Simulation summary

ordered W₀.₅Mo₀.₅S₂, two-dimensional structure, uniaxial Δa/a_0 = +1.5%, with a the shortest lattice vector by GGA-PBE → valence band maximum below the vacuum level 5.79 eV
monoclinic indium copper oxide InCuO [P2/c, No. 13], +4.5% uniaxial strain parallel to [100] by vdW-DF-cx → computed energy gap 0.00 eV
trigonal lanthanum gadolinium oxide (LaGdO₃) [P3m1, No. 156], biaxially strained by +2% in the (0001) plane by GGA-PBE → magnetization M 1.40 μB per atom
monoclinic lanthanum yttrium niobium oxide LaYNb₂O₈ [P2, No. 3], biaxially strained by +1.5% in the (100) plane by r²SCAN → lattice strain perpendicular to the (100) planes -1.145 %